## gaseous PtH(acac)2(NH2), acac: acetylacetonate
ωB97X-D3(BJ) results
remark: a species has a lower, rearranged form
dipole moment: 2.64 D